Computed values

Task: estimate the transition-state theory on HSE06-D3(BJ)//r2SCAN+rVV10 result for the reaction N-H* + Ru(EtCp)2 → N-Ru(EtCp)* + EtCpH (Ru(EtCp)2 = bis(ethylcyclopentadienyl)ruthenium) at a full inhibitor layer of benzoic acid (bound by PhCOOH + NH2* → C7H5O2* + NH3; 4.3 per nm²) on NH2/NH-terminated amorphous Si3N4 (4.3 NH2/nm², 4.3 NH/nm²) (1.16 nm² supercell, gas pressure 10 Pa) (remark: not checked against measurements; from a constrained structure, not a true saddle; its edge-sharing tetrahedra may be unusually reactive; one patch of a glass that a learned potential made; the final products' energy is unknown; the slab has a lower form; with estimated vibrations).
Answer: base-10 logarithm of the per-site net rate in s⁻¹ at 150 °C, assuming no competing reactions -115.1, base-10 logarithm of the per-site net rate in s⁻¹ at 250 °C, assuming no competing reactions -93.4 and base-10 logarithm of the per-site net rate in s⁻¹ at 350 °C, assuming no competing reactions -78.6

Task: estimate the harmonic transition-state theory on r2SCAN+rVV10//rev-vdW-DF2 result for SiF2I2(ads) → SiF2I(ads) + I(ads) on Si-terminated tetragonal WSi2(112) (remark: the same calculation in rev-vdW-DF2 missed its lab check on barriers).
Answer: log10 of the forward rate constant in s⁻¹ at 200 °C 10.0, log10 of the forward rate constant in s⁻¹ at 300 °C 10.4, log10 of the forward rate constant in s⁻¹ at 400 °C 10.7, 300 °C reverse rate constant per site at unit coverages, log10(k/s⁻¹) -4.2 and log10 of the fraction of gas-phase collisions with the surface that lead to reaction at 300 °C -2.1

Q: What does harmonic transition-state theory on RPBE//rev-vdW-DF2 give for the reaction Rh(Me-amd)* → Rh* + Me-amd* on Al/Rh-terminated RhAl(110) (Me-amd: N,N'-dimethylacetamidinate)?
A: The log10 of the forward rate constant in s⁻¹ at 200 °C is 12.1, the log10 of the forward rate constant in s⁻¹ at 300 °C is 12.2, the log10 of the forward rate constant in s⁻¹ at 400 °C is 12.3 and the 300 °C reverse rate constant per site at unit coverages, log10(k/s⁻¹) is 9.3.

Task: estimate the HSE06 ΔSCF on r2SCAN geometries result for the silicon–carbon complex (SiHf–CO) in HfO4Zr in No. 7 (polar orthorhombic phase, Hf and Zr in alternate (001) planes, charge -2, on the O site with 2 Hf at 2.13 to 2.25 Å and 2 Zr at 2.13 to 2.26 Å, atom: Zr with 6 O at 2.11 to 2.40 Å and 1 C at 2.17 Å, 2.2 Å from the defect) (remark: such values missed their lab check, which had only other elements).
Answer: E_B(Zr 3d) − E_B(Zr 3d, perfect crystal) -1.42 eV

Q: What does harmonic transition-state theory on rev-vdW-DF2 give for the reaction Al(C2H5)(EtCp)* → Al(EtCp)* + C2H5* on Al/Ni-terminated NiAl(110) (remark: this method missed its lab check on barriers)?
A: The log10 of the forward rate constant in s⁻¹ at 200 °C is 9.3, the log10 of the forward rate constant in s⁻¹ at 300 °C is 9.8, the log10 of the forward rate constant in s⁻¹ at 400 °C is 10.1 and the 300 °C reverse rate constant per site at unit coverages, log10(k/s⁻¹) is 9.1.

Q: What does HSE06 on r2SCAN+rVV10 geometries give for Sn-doped polar orthorhombic Hf0.5Zr0.5O2 (Pca2₁) with Sn on 12.5% of cation sites (zero pressure, one Hf14Zr14Sn4O64 SQS) (remark: not checked against measurements)?
A: The theoretical VBM–CBM gap (counting any defect levels) is 5.40 eV.

Task: estimate the ωB97M-V/SMD//B3LYP-D4 result for Si-O bond breaking by H2O, with assistance from NH3, in the water-solvated Si(OSiH3)2F-OSiH3 cluster model of SiO2 (associative pathway, 3 additional explicit waters, etchant concentration 1 mol/L) (remark: this method missed its lab check).
Answer: Gibbs free energy barrier at 25 °C (largest rise from the reactants or any preceding minimum) 54.8 kJ mol⁻¹, base-10 logarithm of the per-bond Eyring rate in s⁻¹ at 25 °C and an etchant concentration of 1 mol L⁻¹ 3.2 and decimal logarithm of the second-order Eyring rate coefficient per bond in dm³ mol⁻¹ s⁻¹ at 25 °C and infinite dilution 3.2

Q: What does optB88-vdW//rev-vdW-DF2 give for Al(iPr-amd) adsorbed on Al/Co-terminated CoAl(110) (iPr-amd: N,N'-diisopropylacetamidinate) (remark: the same calculation in rev-vdW-DF2 missed its lab check)?
A: The formation energy taking Al(s), CH4(g), NH3(g) and H2(g) as the reference states is 3.38 eV.

Q: What does rev-vdW-DF2//r2SCAN+rVV10 give for the reaction Hf(OtBu)4 → Hf(OtBu)3* + OtBu* (Hf(OtBu)4 = tetrakis(tert-butoxo)hafnium) at a full inhibitor layer of butanethiol (bound by BuSH → C4H9S* + ½ H2; 5.7 per nm²), less one molecule per cell, on bare (0001) face of ruthenium (A = 1.57 nm² per cell) (remark: not checked against measurements; from a constrained structure, not a true saddle; the inhibitors move aside, over an unknown barrier)?
A: The ΔE‡ relative to the separated reactants is 6.39 eV, the E_a from the adsorbed state is 7.11 eV and the inhibitor-induced shift in transition-state energy (inhibited minus uninhibited surface, each at its best site) is 8.05 eV.

Q: What does HSE06 hybrid DFT give for the vacancy–tin complex (VGa–SnIn) in GaInO4Zn in No. 10 (cation-ordered cell, minimum-energy defect configuration for every charge state) (remark: the supercell may bias an open shell's anisotropy; not checked against measurements)?
A: The ΔE^f (q = -1, E_F = E_v, hydrostatic, ΔV/V_0 = -1.5%) is 37 meV, the ΔE^f (q = -1, E_F = E_v, hydrostatic, ΔV/V_0 = +1.5%) is -73 meV, the formation energy at -2% (001) biaxial strain relative to the unstrained crystal, charge state -1, Fermi level at the valence band maximum is 127 meV, the formation energy at +2% (001) biaxial strain relative to the unstrained crystal, charge state -1, Fermi level at the valence band maximum is -204 meV, the change in defect formation energy at -1% strain under uniaxial stress along [100], charge state -1, Fermi level at the VBM is 7 meV and the change in defect formation energy at +1% strain under uniaxial stress along [100], charge state -1, Fermi level at the VBM is -13 meV.

Task: estimate the LAK on r2SCAN geometries result for a Ga atom (bonded to 5 O and 1 H; to 5 O without the defect; 2.08 Å from the defect) at interstitial H (charge -1; as H on metal; nearest metals Ga at 1.5 Å, Ga at 2.1 Å, In at 2.8 Å, Ga at 2.8 Å and In at 2.9 Å) in a-InGaO (In:Ga = 1:2) (remark: such values missed their lab check; a learned potential made the glass; usually not the lowest form at this charge).
Answer: ⁷¹Ga quadrupole coupling C_Q (eQV_zz/h) 20.1 MHz

Q: What does RPBE + a Boltzmann size-effect model give for LuNi2Si2 in No. 139 (monocrystalline, zero surface specularity, mean over crystallographic orientations) (remark: not checked against measurements; its bulk resistivity comes from a calculation that missed its lab check)?
A: The 295 K resistivity of a square nanowire, 5 nm × 5 nm cross-section is 39.6 μΩ cm, the 295 K resistivity of a square nanowire, 10 nm × 10 nm cross-section is 28.8 μΩ cm, the 295 K resistivity of a square nanowire, 20 nm × 20 nm cross-section is 23.3 μΩ cm and the 295 K resistivity of a square nanowire, 50 nm × 50 nm cross-section is 20.1 μΩ cm.

Q: What does PBE0-D3(BJ)//ωB97X-D3(BJ) give for the gas-phase dissociation MoCl5(AsH3) → MoCl4(AsH3) + Cl (remark: not checked against measurements)?
A: The bond dissociation energy D_0 is 1.81 eV.

Task: estimate the scalar-relativistic r2SCAN result for an isolated system of one neutral magnesium atom and one neutral antimony atom (lowest state found, V(r)/(Z_1Z_2e²/4πε_0r)) (remark: not checked against measurements).
Answer: screening function φ(0.6 Å) 0.0462, screening function φ(0.7 Å) 0.0336, screening function φ(0.8 Å) 0.0243, screening function φ(0.9 Å) 0.0170, screening function φ(1 Å) 0.0120 and screening function φ(1.1 Å) 0.00860

Task: estimate the transition-state theory on PBE0-D3(BJ) result for the gas-phase reaction Ti(NMe2)3(NEt2) → Ti(NHEt)(NMe2)3 + C2H4 (remark: not checked against measurements).
Answer: log10 of the high-pressure-limit rate constant in s⁻¹ at 200 °C -16.6, log10 of the high-pressure-limit rate constant in s⁻¹ at 300 °C -11.4 and log10 of the high-pressure-limit rate constant in s⁻¹ at 400 °C -7.8

Q: What does HSE06 hybrid DFT give for a phosphorus atom occupying an oxygen lattice site (PO) in macedonite (O3PbTi) (site 1b, first coordination shell 1 × Ti, average site–Ti distance 1.76 Å) (remark: an unsure finite-size correction; a lower state may be missing; the host's gap is unsure; not checked against measurements)?
A: The transition level (7+/−) above E_v is 1.72 eV and the transition level (7+/−) below E_c is 1.42 eV.

Q: What does r2SCAN-D4//ωB97X-D3(BJ) give for electron-impact cracking of GeO(OH)2 gas to Ge(OH)2⁺ + O + 2e⁻ (remark: not checked against measurements)?
A: The thermochemical threshold E_th(0 K) is 13.11 eV.

Task: estimate the r2SCAN+rVV10 result for a freestanding (0001)-oriented α-Al2O3 (corundum structure, R-3c) film 4 cation layers thick (indices defined for lattice constants 4.8, 4.8, 13.0 Å, nothing adsorbed) (remark: not checked against measurements).
Answer: diagonal component of the surface stress tensor along the 4.75 Å cell edge (tension positive) -4.47 N/m, surface stress f_⊥ (perpendicular to the 4.75 Å cell edge, positive for tension) -4.47 N/m and magnitude of the surface shear stress along the 4.75 Å cell edge 0.00 N/m

Task: estimate the transition-state theory on optB88-vdW//r2SCAN+rVV10 (no better than guessing on published processes) result for the initial uptake of HfCl4 after the inhibitor acetic acid (100 Pa; a layer with a one-molecule gap in each cell wherever it stays) on bare Cu(111) vs. a-Al2O3 (7.2 OH/nm²) (precursor partial pressure 10 Pa) (remark: r2SCAN+rVV10 missed its lab check on sticking probabilities; first steps on ideal surfaces, not a film's selectivity; one patch of a glass that a learned potential made; the slab has a lower form; this approach missed its lab check on selectivity; uptake on Al2O3 is rough; uptake on Cu(111) is rough).
Answer: log10 of the ratio of the uptake rate on Cu(111) to that on Al2O3 at 150 °C 0.0

Q: What does RPBE//r2SCAN+rVV10 give for the reaction F(g) → F(surface) on F/TiN(100) with 1.4 F atoms nm⁻² adsorbed on the originally clean surface (surface area of 0.71 nm² per cell) (remark: not checked against measurements)?
A: The mean energy of reaction for building up this coverage from zero is -5.11 eV.

Task: estimate the HSE06 (partly with r2SCAN force constants) + T-matrix and Boltzmann transport result for Si on As's site in zinc-blende GaAs in F-43m (charge -1, no free-carrier scattering, 1e20 defects/cm³) (remark: the same calculation in r2SCAN missed its lab check on dopants that give free carriers; the defect's scattering is probably a little low).
Answer: average phonon-defect scattering rate at 0.5 THz due to force-constant changes only 0.00086 ns⁻¹, average phonon-defect scattering rate at 1 THz due to force-constant changes only 0.019 ns⁻¹, average phonon-defect scattering rate at 1.5 THz due to force-constant changes only 0.24 ns⁻¹, average phonon-defect scattering rate at 2 THz due to force-constant changes only 3.9 ns⁻¹, average phonon-defect scattering rate at 3 THz due to force-constant changes only 4.5 ns⁻¹ and average phonon-defect scattering rate at 4 THz due to force-constant changes only 0.29 ns⁻¹

Q: What does DD-PBE0 on HSE06 geometries give for S on Si's site next to interstitial Cl in diamond cubic Si in Fd-3m (charge 0, spin 1/2, about Cs symmetry, nucleus: Si with 4 Si at 2.35 to 2.36 Å, 5.57 Å from the atom with the most spin)?
A: The net unpaired spin inside the atomic Voronoi polyhedron is 0.020 electrons.

Q: What does r2SCAN+rVV10 give for the etch step O3(g) → O (on 2 C) + O2 (near the surface, with no covalent bond to it) (O3 breaking its O-O bond) on free sheet of graphene (1.30 nm² cell) (remark: not checked against measurements; its electronic state is in doubt)?
A: The intrinsic activation energy (relative to the adsorbed reactant) is 0.75 eV, the saddle-point energy relative to the separated reactants is 0.35 eV and the reverse reaction barrier is 1.23 eV.

Q: What does RPBE + Boltzmann transport with electron-phonon scattering give for LuCoC2 in Amm2 (axes a < b < c) (remark: the same calculation in r2SCAN missed its lab check)?
A: The phonon-limited electrical resistivity along a at 295 K is 25.5 μΩ cm, the electrical resistivity due to phonon scattering at 295 K, current along b is 76.4 μΩ cm, the phonon-limited electrical resistivity along c at 295 K is 48.7 μΩ cm, the phonon-limited electrical resistivity at 295 K from the direction-averaged conductivity is 41.2 μΩ cm and the carrier mean free path of the electrons at 295 K, as the ρλ product over the electron-phonon resistivity is 4.81 nm.

Task: estimate the r2SCAN+rVV10 on rescaled rev-vdW-DF2 geometries result for As in place of one Al atom 2.5 Å below the Al/Sc-terminated Al3Sc(111) surface (remark: the same calculation in rev-vdW-DF2 missed its lab check on pure metals).
Answer: substitutional incorporation energy (As source: gaseous AsH3 minus 3/2 H2, Al sink: crystalline Al) -0.96 eV and ΔE_seg (this site minus the equivalent site at 4.9 Å depth) -0.30 eV

Q: What does HSE06-D3(BJ)//r2SCAN+rVV10 give for the reaction Ga(acac)2* + F* + Hacac(g) → Ga(acac)3* + HF(g) at a top Ga atom (originally bonded to 5 F) on amorphous GaF3 (surface area of 1.39 nm² per cell) (remark: not checked against measurements; a state may be metastable; crowded by its periodic images; one site of one small amorphous model)?
A: The ΔE_uptake of the ligand is 0.15 eV.

Task: estimate the r2SCAN meta-GGA result for interstitial hydrogen in amorphous indium gallium zinc oxide (In:Ga:Zn = 1:4:1) (remark: a learned potential made the glass; the activation energy is too high, to judge by measurements).
Answer: sample-to-sample σ of the long-range E_m referenced to the deepest site, q = +1 0.14 eV

Task: estimate the HSE06 hybrid DFT result for B3Mo3Ni in No. 63 (relaxed using the r2SCAN functional, a the shortest axis and c the longest).
Answer: specific Sharvin conductance, (111) plane 0.486 ×10¹⁵ S/m²

Q: What does RPBE//rev-vdW-DF2 give for the OH adlayer on the Al-terminated RuAl(100) surface (in-plane cell area 1.07 nm²) (remark: not checked against measurements; at best metastable in rev-vdW-DF2; lies above a mixture of thinner and denser layers in rev-vdW-DF2)?
A: The average formation energy per adsorbed species at 15.8 per square nanometre, relative to H2O and H2 in the gas phase is -0.56 eV.

Task: estimate the r2SCAN+rVV10//rev-vdW-DF2 result for CH3CH2OH(ads) → CH3CHOH(ads) + H(ads) on Rh(111) at a Cl precoverage of 6.0 nm⁻² (in-plane cell area 1.01 nm²) (remark: not checked against measurements; the slab's lower magnetic state isn't used).
Answer: ΔE_rxn (species adsorbed separately) 0.23 eV

Q: What does ωB97X-D3(BJ) give for gaseous P(NMe2)3 (name: tris(dimethylamino)phosphine)?
A: The zero-point energy correction is 6.840 eV.

Task: estimate the r2SCAN+rVV10 result for the reaction Cl* + H* → HCl(g) (recombinative desorption) at neighbouring atoms of two dimers in one row (Si-Cl and Si-H) on otherwise clean Si(001)-2×1 having one Sb atom as dimer partner of the first atom (A = 2.36 nm² per surface cell) (remark: the saddle may be that of another motion).
Answer: zero-point vibrational energy correction to the barrier height -0.06 eV